Computed values

[r2SCAN+rVV10] InBi2Te (No. 166): formation energy from the elements = 0.01 eV atom⁻¹
[Boltzmann equation in r2SCAN] La2HgThO6 (No. 194), temperature: 300: directionally averaged lattice thermal conductivity κL at room temperature from the r2SCAN phonon BTE = 5.85 W/m·K
[PBEsol with the coupling to phonons] Nb2CH (No. 156): Sommerfeld coefficient = 3.39 mJ/(mol K²)
[r2SCAN meta-GGA] Chevrel phase CdMo6S8: crystallographic density Dx = 5.66 g cm⁻³, energy relative to the most stable decomposition products = -2 meV/atom, cohesive energy = 4.68 eV atom⁻¹, DOS(EF) = 0.62 per eV per atom